We ran r2SCAN+rVV10 on the antiperovskite Ti3AlN(100)/rhombohedral TlBiS2(0001) interface, coincidence cell 2 (remark: this method failed a lab check: work of separation) and found that its separation work is 0.671 J/m².

When the tetragonal HgCdTe2(100) [zincblende (110)]/cubic SrTiO3(110) interface is calculated with r2SCAN+rVV10, the separation work is 0.389 J/m², the minimum interfacial distance is 2.22 angstrom and the dipole-induced potential shift at the interface is 0.397 eV.

When the cubic NaCl(110)/monoclinic Ta2O5(100) interface, coincidence cell 2 is calculated with r2SCAN+rVV10, the separation work is 0.578 J/m², the minimum interfacial distance is 2.24 angstrom and the dipole-induced potential shift at the interface is -0.854 eV.

We ran r2SCAN+rVV10 on I4/mmm In(101) on Pm-3m NbO(110), fit 3 and found that its separation work is 1.82 J/m², its minimum interfacial distance is 2.45 angstrom and its CPD is 1.44 eV.

When the trigonal ZrSe2(0001)/rhombohedral Al4C3(0001) interface is calculated with r2SCAN+rVV10, the separation work is 0.417 J/m², the minimum interfacial distance is 2.90 angstrom and the dipole-induced potential shift at the interface is 1.13 eV.

We ran r2SCAN+rVV10 on the tetragonal CdSnAs2(101)/TiO2(100) (P4_2/mnm) interface and found that its separation work is 0.335 J/m², its minimum interfacial distance is 2.28 angstrom and its dipole-induced potential shift at the interface is -0.612 eV.

When the bcc Na(110)/hexagonal SrAg5(11-21) interface is calculated with r2SCAN+rVV10, the separation work is 1.04 J/m², the minimum interfacial distance is 2.97 angstrom and the CPD is -0.640 eV.

We ran r2SCAN+rVV10 on the Hf(0001)–LiCl(001) interface (remark: this method failed a lab check: a work of adhesion's change between two substrates) and found that its ideal work of separation (W_sep) is 0.440 J/m², its metal–substrate work of adhesion W_a (not exceeding 2σ_metal) is 0.444 J/m² and its wetting angle is 143 degrees.

When the fcc Pt(111)/orthorhombic NiSi(011) interface, coincidence cell 2 is calculated with r2SCAN+rVV10, the separation work is 4.16 J/m², the minimum interfacial distance is 2.27 angstrom and the CPD is 1.10 eV.

We ran r2SCAN+rVV10 on the trigonal Te(10-10)/tetragonal CuInSe2(101) interface and found that its separation work is 0.325 J/m², its minimum interfacial distance is 2.53 angstrom and its dipole-induced potential shift at the interface is -0.413 eV.

We ran r2SCAN+rVV10 on the hexagonal WS2(0001)/hexagonal LiO(0001) interface and found that its separation work is 0.416 J/m², its minimum interfacial distance is 2.78 angstrom and its dipole-induced potential shift at the interface is 1.16 eV.

We ran r2SCAN+rVV10 on the bcc Nb(100)/orthorhombic TiSi(210) interface and found that its separation work is 3.48 J/m², its minimum interfacial distance is 2.45 angstrom and its CPD is -0.820 eV.